The reaction Mo(C6H6)2 → C12H11Mo* + H* (by C-H scission) on pristine W(110) (simulation cell cross-section 1.13 nm²) was studied in rev-vdW-DF2//r²SCAN+rVV10 (remark: not checked against measurements; a structure isn't fully relaxed), where its reaction energy to the adsorbed products relative to the separated reactants (annealed surface) equals -4.36 eV.

Within optB88-vdW//rev-vdW-DF2, the splitting of surface-bound BO into adsorbed boron and oxygen atoms on Al-terminated Al$_3$Ta(110) (remark: not checked against measurements) is found to have a surface reaction energy ΔE, each adsorbate in its own cell of 0.69 eV.